DFT results

HSE06 gives Sn substituting for Ga, with H added, near the a-SiO₂/a-InGaZnO₄ interface (2.6 Å into the amorphous InGaZnO4 from interface 1) (remark: one site in one model; not checked against measurements) a H binding energy with E_F at the valence band edge of a-InGaZnO₄ (free-atom reference, positive = bound) of 5.17 eV, a dissociation energy for release of a free H atom, E_F at midgap of a-InGaZnO₄ of 3.86 eV and a dissociation energy for release of a free H atom, E_F = E_CBM of a-InGaZnO₄ of 2.55 eV.